Compound  Symmetry  Functional  E<sub>form</sub> [eV per atom]
AgY<sub>2</sub>Mg  P4mm, tetragonal  PBEsol  -0.14
C<sub>3</sub>F<sub>5</sub>AuClN  P2<sub>1</sub>/m, monoclinic  r2SCAN+D3(BJ)  -1.02
Ni<sub>5</sub>Ir  C2/m, monoclinic  PET-OMat-S (machine-learned potential)  0.01
HgScCsF<sub>6</sub>  P312, trigonal  PBEsol  -2.87